r2SCAN+rVV10 predicts that Y,Ce-codoped polar orthorhombic (Pca2_1) ZrO2 with Y on 12.5% and Ce on 6.25% of the cation sites and compensating vacancies on 3.12% of the O sites (σ = 0, Zr26Y4Ce2O62 SQS (one configuration), monodomain, direction 1 = longest axis, direction 3 = +P defined from the fluorite structure) (remark: the polar phase is strongly distorted) has a clamped-ion piezoelectric constant e33 of 0.41 C/m², an internal-strain part of the piezoelectric constant e33 of -0.78 C/m² and a clamped-ion elastic constant C33 of 415 GPa.
r2SCAN+rVV10 gives (Ca, Hf)-codoped w-AlN with Ca on 16.7% and Hf on 16.7% of cation sites ((0001) film, biaxial strain ε = +3%, one Al32Ca8Hf8N48 quasirandom cell, no domain walls) a clamped-ion piezoelectric constant e33 of -0.33 C/m², an internal-strain part of the piezoelectric constant e33 of 2.87 C/m² and a clamped-ion elastic constant C33 of 344 GPa.
r2SCAN+rVV10 predicts that polar o-Hf0.5Zr0.5O2 with 3.12% of the cations replaced by Ba and 1.56% of the O sites left vacant as compensation ((001) layer strained biaxially by 0%, random alloy modelled by a single Zr16Hf15BaO63 SQS, no domain walls, long axis as 1 and polarization direction as 3, fluorite taken as the nonpolar reference) has a clamped-ion piezoelectric constant e33 of 0.60 C/m², an internal-strain part of the piezoelectric constant e33 of -2.11 C/m² and a clamped-ion elastic constant C33 of 422 GPa.
r2SCAN+rVV10 predicts that wurtzite Al0.75Sc0.25N with O on 6.25% of the anion sites and compensating vacancies on 2.08% of the cation sites ((0001) film at -1% biaxial strain, one quasi-random Al35Sc12N45O3 cell, single domain) has a clamped-ion piezoelectric constant e33 of -0.54 C/m², an internal-strain part of the piezoelectric constant e33 of 2.34 C/m² and a clamped-ion elastic constant C33 of 402 GPa.
r2SCAN+rVV10 gives polar orthorhombic (Pca21) Hf0.5Zr0.5O2 with Mn on 9.38% of the cation sites and compensating vacancies on 4.69% of the O sites (stress-free, one quasi-random Zr15Hf14Mn3O61 cell, single domain, axis 1 the long one and 3 along the polarization as counted from fluorite) a clamped-ion piezoelectric constant e33 of 0.53 C/m², an internal-strain part of the piezoelectric constant e33 of -1.64 C/m² and a clamped-ion elastic constant C33 of 422 GPa.
r2SCAN+rVV10 gives Gd,Sc-codoped polar orthorhombic (Pca2_1) ZrO2 with Gd on 3.12% and Sc on 3.12% of the cation sites and compensating vacancies on 1.56% of the O sites (σ = 0, Zr30GdScO63 SQS (one configuration), monodomain, direction 1 = longest axis, direction 3 = +P defined from the fluorite structure) a clamped-ion piezoelectric constant e33 of 0.62 C/m², an internal-strain part of the piezoelectric constant e33 of -2.10 C/m² and a clamped-ion elastic constant C33 of 418 GPa.
r2SCAN+rVV10 predicts that polar o-HfO2 with 12.5% of the cations replaced by Sm and 3.12% of the O sites left vacant as compensation (σ = 0, Hf28Sm4O62 SQS (one configuration), monodomain, direction 1 = longest axis, direction 3 = +P defined from the fluorite structure) has a clamped-ion piezoelectric constant e33 of 0.50 C/m², an internal-strain part of the piezoelectric constant e33 of -1.41 C/m² and a clamped-ion elastic constant C33 of 427 GPa.
r2SCAN+rVV10 gives wurtzite AlN with In on 33.3% of the cation sites ((0001) film at -1% biaxial strain, one quasi-random Al32In16N48 cell, single domain) a clamped-ion piezoelectric constant e33 of -0.64 C/m², an internal-strain part of the piezoelectric constant e33 of 1.79 C/m² and a clamped-ion elastic constant C33 of 440 GPa.
r2SCAN+rVV10 predicts that polar o-ZrO2 with 6.25% of the cations replaced by Ga and 1.56% of the O sites left vacant as compensation ((111) layer strained biaxially by 0%, random alloy modelled by a single Zr30Ga2O63 SQS, no domain walls, long axis as 1 and polarization direction as 3, fluorite taken as the nonpolar reference) has a clamped-ion piezoelectric constant e33 of 0.58 C/m², an internal-strain part of the piezoelectric constant e33 of -1.99 C/m² and a clamped-ion elastic constant C33 of 432 GPa.
r2SCAN+rVV10 gives ZrO2 in the polar orthorhombic (Pca2₁) phase with anion-site N (3.12%) and compensating vacancies on 1.56% of the O sites (single-domain (111)-oriented film, -2% biaxial strain, Zr32O61N2 supercell, axis 1 along the long axis, axis 3 along the polarization referenced to fluorite) a clamped-ion piezoelectric constant e33 of 0.62 C/m², an internal-strain part of the piezoelectric constant e33 of -2.30 C/m² and a clamped-ion elastic constant C33 of 448 GPa.
r2SCAN+rVV10 gives polar o-HfO2 with 3.12% of the cations replaced by Ba and 1.56% of the O sites left vacant as compensation ((111) layer strained biaxially by -1%, random alloy modelled by a single Hf31BaO63 SQS, no domain walls, long axis as 1 and polarization direction as 3, fluorite taken as the nonpolar reference) a clamped-ion piezoelectric constant e33 of 0.58 C/m², an internal-strain part of the piezoelectric constant e33 of -2.21 C/m² and a clamped-ion elastic constant C33 of 449 GPa.
r2SCAN+rVV10 predicts that polar orthorhombic (Pca21) ZrO2 with Zn on 3.12% of the cation sites and Mo on 3.12% of the cation sites (stress-free, one quasi-random Zr30ZnMoO64 cell, single domain, axis 1 the long one and 3 along the polarization as counted from fluorite) has a clamped-ion piezoelectric constant e33 of 0.66 C/m², an internal-strain part of the piezoelectric constant e33 of -2.59 C/m² and a clamped-ion elastic constant C33 of 423 GPa.
r2SCAN+rVV10 gives polar orthorhombic HfO2 (space group Pca2_1) with 6.25% of the cations replaced by Y and 6.25% by Nb ((001) layer strained biaxially by 0%, random alloy modelled by a single Hf28Y2Nb2O64 SQS, no domain walls, long axis as 1 and polarization direction as 3, fluorite taken as the nonpolar reference) a clamped-ion piezoelectric constant e33 of 0.63 C/m², an internal-strain part of the piezoelectric constant e33 of -2.08 C/m² and a clamped-ion elastic constant C33 of 448 GPa.
r2SCAN+rVV10 gives Ce-alloyed polar Pca2₁ Hf0.5Zr0.5O2 with Ce on 9.38% of cation sites (σ = 0, Zr15Hf14Ce3O64 SQS (one configuration), monodomain, direction 1 = longest axis, direction 3 = +P defined from the fluorite structure) a clamped-ion piezoelectric constant e33 of 0.64 C/m², an internal-strain part of the piezoelectric constant e33 of -2.28 C/m² and a clamped-ion elastic constant C33 of 427 GPa.
r2SCAN+rVV10 predicts that polar o-Hf0.5Zr0.5O2 with 6.25% of the cations replaced by Ga and 1.56% of the O sites left vacant as compensation ((001) layer strained biaxially by +2%, random alloy modelled by a single Hf15Zr15Ga2O63 SQS, no domain walls, long axis as 1 and polarization direction as 3, fluorite taken as the nonpolar reference) has a clamped-ion piezoelectric constant e33 of 0.52 C/m², an internal-strain part of the piezoelectric constant e33 of -2.35 C/m² and a clamped-ion elastic constant C33 of 419 GPa.
r2SCAN+rVV10 gives C-alloyed polar Pca2₁ HfO2 with C on 6.25% of cation sites (σ = 0, Hf30C2O64 SQS (one configuration), monodomain, direction 1 = longest axis, direction 3 = +P defined from the fluorite structure) a clamped-ion piezoelectric constant e33 of 0.55 C/m², an internal-strain part of the piezoelectric constant e33 of -1.28 C/m² and a clamped-ion elastic constant C33 of 470 GPa.
r2SCAN+rVV10 gives (Mg, Zr)-codoped w-AlN with Mg on 16.7% and Zr on 16.7% of cation sites ((0001) film, biaxial strain ε = 0%, one Al32Mg8Zr8N48 quasirandom cell, no domain walls) a clamped-ion piezoelectric constant e33 of -0.48 C/m², an internal-strain part of the piezoelectric constant e33 of 2.84 C/m² and a clamped-ion elastic constant C33 of 388 GPa.
r2SCAN+rVV10 predicts that ZnO (wurtzite), Mg content 4.17% of cation sites (0 GPa, Zn46Mg2O48 quasirandom supercell, single configuration, one polar domain) has a clamped-ion piezoelectric constant e33 of -0.66 C/m², an internal-strain part of the piezoelectric constant e33 of 2.00 C/m² and a clamped-ion elastic constant C33 of 311 GPa.
r2SCAN+rVV10 predicts that (Ca, Zr)-codoped w-AlN with Ca on 16.7% and Zr on 16.7% of cation sites ((0001) film, biaxial strain ε = -1%, one Al32Ca8Zr8N48 quasirandom cell, no domain walls) has a clamped-ion piezoelectric constant e33 of -0.59 C/m², an internal-strain part of the piezoelectric constant e33 of 2.18 C/m² and a clamped-ion elastic constant C33 of 377 GPa.
r2SCAN+rVV10 predicts that Y,Gd-codoped polar orthorhombic (Pca2_1) Hf0.5Zr0.5O2 with Y on 6.25% and Gd on 6.25% of the cation sites and compensating vacancies on 3.12% of the O sites (σ = 0, Hf14Zr14Y2Gd2O62 SQS (one configuration), monodomain, direction 1 = longest axis, direction 3 = +P defined from the fluorite structure) has a clamped-ion piezoelectric constant e33 of 0.51 C/m², an internal-strain part of the piezoelectric constant e33 of -1.30 C/m² and a clamped-ion elastic constant C33 of 420 GPa.
r2SCAN+rVV10 gives polar orthorhombic HfO2 (space group Pca2_1) with 12.5% of the cations replaced by In and 12.5% by Ta (σ = 0, Hf24In4Ta4O64 SQS (one configuration), monodomain, direction 1 = longest axis, direction 3 = +P defined from the fluorite structure) a clamped-ion piezoelectric constant e33 of 0.61 C/m², an internal-strain part of the piezoelectric constant e33 of -2.14 C/m² and a clamped-ion elastic constant C33 of 449 GPa.
r2SCAN+rVV10 gives polar o-HfO2 with 3.12% of the cations replaced by Ca and 1.56% of the O sites left vacant as compensation ((001) layer strained biaxially by -3%, random alloy modelled by a single Hf31CaO63 SQS, no domain walls, long axis as 1 and polarization direction as 3, fluorite taken as the nonpolar reference) (remark: functionals disagree widely) a clamped-ion piezoelectric constant e33 of 0.64 C/m² and an internal-strain part of the piezoelectric constant e33 of -1.12 C/m².
r2SCAN+rVV10 predicts that polar orthorhombic (Pca21) ZrO2 with Mg on 3.12% of the cation sites and compensating vacancies on 1.56% of the O sites ((111) film at -3% biaxial strain, one quasi-random Zr31MgO63 cell, single domain, axis 1 the long one and 3 along the polarization as counted from fluorite) has a clamped-ion piezoelectric constant e33 of 0.62 C/m², an internal-strain part of the piezoelectric constant e33 of -3.26 C/m² and a clamped-ion elastic constant C33 of 447 GPa.
r2SCAN+rVV10 gives polar orthorhombic (Pca21) ZrO2 with Y on 12.5% of the cation sites and F on 6.25% of the anion sites (stress-free, one quasi-random Zr28Y4O60F4 cell, single domain, axis 1 the long one and 3 along the polarization as counted from fluorite) a clamped-ion piezoelectric constant e33 of 0.57 C/m², an internal-strain part of the piezoelectric constant e33 of -1.94 C/m² and a clamped-ion elastic constant C33 of 402 GPa.